formula & symmetry & case & functional & remark & result \\
\hline
CN-covered Ru/Si-terminated RuSi(110) in the CsCl structure & - & slab area 0.97 × 10⁻¹⁴ cm² per cell & rev-vdW-DF2 & - & work function for an areal density of 1.0 adsorbates per nm² 5.67 eV; average Bader charge per adsorbate at a coverage of 1.0 nm⁻² -0.61 e; work function for an areal density of 3.1 adsorbates per nm² 6.58 eV; average Bader charge per adsorbate at a coverage of 3.1 nm⁻² -0.57 e; work function for an areal density of 4.1 adsorbates per nm² 6.93 eV; average Bader charge per adsorbate at a coverage of 4.1 nm⁻² -0.56 e \\
one chromium atom on an unsupported, defect-free monolayer of 1H-WSe$_{2}$ & - & - & HSE06+rVV10 on r2SCAN+rVV10 geometries & the same calculation in r2SCAN+rVV10 missed its lab check & E$_{b}$ at the lowest-energy site, relative to the free atom (positive = bound) 0.75 eV; transition-state energy for penetration relative to the free atom 2.10 eV \\
an isolated pair of neutral Co and Au atoms & - & lowest electronic state found, relative to the separate atoms & scalar-relativistic ωB97M-V & not checked against measurements & E$_{int}$ at R = 1.4 Å 26.76 eV; E$_{int}$ at R = 1.5 Å 16.78 eV; E$_{int}$ at R = 1.6 Å 10.23 eV; E$_{int}$ at R = 1.8 Å 2.847 eV; E$_{int}$ at R = 2 Å -0.321 eV; E$_{int}$ at R = 2.2 Å -1.482 eV \\
2×1-reconstructed Si(100) surface with each dimer atom capped by a single hydrogen atom & - & reaction Si-H* + Si2Cl6 → Si-Cl* + SiH(SiCl3)Cl2 (ligand's swap with surface hydrogen; SiCl3 = trichlorosilyl), simulation box cross-sectional area: 1.18 nm2 & r2SCAN+rVV10 & its k-points omit Γ, so the gap may be too wide & slab LUMO energy relative to vacuum after the reaction step (any gaseous product removed) -3.78 eV \\
CaGa2 & P63/mmc & r2SCAN structure & LAK + Boltzmann transport with a constant mean free path & the same calculation in r2SCAN missed its lab check; the mean Hall coefficient's sign depends on the scattering that is assumed & ordinary R$_{H}$ at 295 K (H ∥ a, low-field limit, negative if electron-like) 0.039 ×10⁻¹⁰ m³/C; normal Hall coefficient at 295 K in a weak magnetic field parallel to c (negative for n-type conduction) -15.3 ×10⁻¹⁰ m³/C; ordinary Hall effect (OHE) coefficient averaged over orientations at 295 K (weak field, negative for electrons) -5.08 ×10⁻¹⁰ m³/C \\
OH-terminated α-cristobalite SiO$_{2}$(101) (4.9 single silanols/nm²) & - & etch step (*O)SiF3 + H2O(g) → *OH + SiF3(OH)(g) (H2O breaking the last Si-O back bond; once the site has reacted with 2 HF), periodic surface cell, 1.63 nm² in area & transition-state theory on rev-vdW-DF2//r2SCAN+rVV10 & r2SCAN+rVV10 missed its lab check on barriers & log10 of the rate per vacant site in s⁻¹ for barrier crossing from the gas phase, 1 Torr and 25 °C -9.2; log10 of the rate per vacant site in s⁻¹ for barrier crossing from the gas phase, 1 Torr and 250 °C -4.6; log10 of the rate per vacant site in s⁻¹ for barrier crossing from the gas phase, 1 Torr and 600 °C -2.0; log10 of the unimolecular rate constant in s⁻¹ at 25 °C, adsorbed state to transition state -7.8; log10 of the unimolecular rate constant in s⁻¹ at 250 °C, adsorbed state to transition state 0.9; log10 of the unimolecular rate constant in s⁻¹ at 600 °C, adsorbed state to transition state 5.6 \\
the aqueous cleavage of the Si-N bond of Si(NH2)3-NHSiH3 (a cluster model of silicon nitride) by water (helped by NH4⁺) & - & 3 further explicit waters, etchant at 1 mol/L, associative path & ωB97M-V/C-PCM//B3LYP-D4 & this method missed its lab check; in ωB97M-V/SMD it lies below a neighboring minimum, so is no barrier from that side & TS3 free energy referenced to the free reactants (H transfer, 25 °C) -7.2 kJ mol⁻¹ \\
ionizing collision of an electron with a free MoFCl$_{4}$ molecule producing MoCl$_{4}$ + F⁺ + 2e & - & - & ωB97M-V//ωB97X-D3(BJ) & not checked against measurements & thermochemical onset at 0 K 20.63 eV \\
bare Cu(111) versus amorphous Si3N4 with 4.3 F and 4.3 NH per nm² & - & initial uptake of HfCl4 with no inhibitor, precursor at 10 Pa & transition-state theory on optB88-vdW//r2SCAN+rVV10 (no better than guessing on published processes) & r2SCAN+rVV10 missed its lab check on sticking probabilities; first steps on ideal surfaces, not a film's selectivity; one patch of a glass that a learned potential made; the limits are for a further step that takes 1 s or no time; the slab has a lower form; this approach missed its lab check on selectivity & lower limit of log10 of the uptake rate on Cu(111) over that on fluorinated Si3N4 (150 °C) -2.7; lower limit of log10 of the uptake rate on Cu(111) over that on fluorinated Si3N4 (250 °C) -4.5; lower limit of log10 of the uptake rate on Cu(111) over that on fluorinated Si3N4 (350 °C) -5.7; upper limit of log10 of the uptake rate on Cu(111) over that on fluorinated Si3N4 (150 °C) 5.4; upper limit of log10 of the uptake rate on Cu(111) over that on fluorinated Si3N4 (250 °C) 5.1; upper limit of log10 of the uptake rate on Cu(111) over that on fluorinated Si3N4 (350 °C) 4.8 \\
amorphous indium gallium zinc oxide with an atomic ratio of In:Ga:Zn = 2:1:1 & - & O atom (bonded to 2 In and 2 Zn; 3.34 Å from the defect) at an O vacancy holding one H (charge +1; as H on metal; the missing O was bonded to 3 In and 1 Zn; nearest metals Zn at 1.9 Å, In at 2.1 Å, In at 2.5 Å, In at 2.6 Å and Zn at 3.5 Å) & HSE06 on r2SCAN geometries & such values missed their lab check; a learned potential made the glass & C_Q(¹⁷O) -2.54 MHz \\
gas-phase dissociative electron attachment e⁻ + InMe2(iBu) → InMe(iBu) + CH3⁻ & - & - & ωB97M-V//ωB97X-D3(BJ) & not checked against measurements & thermochemical onset at 0 K 2.70 eV \\
hydrogenated amorphous silicon carbonitride (SiCN:H) with 39% H (modelled as Si36N22C28H54) & - & reaction Si-C + HF → Si-F + H-C of one molecule with one Si-C bond, mean over 3 typical bonds & r2SCAN+rVV10 & this method missed its lab check on reaction energies; the glass is a bond-switching model & energy of the product minus that of the free molecule plus the empty glass -0.33 eV \\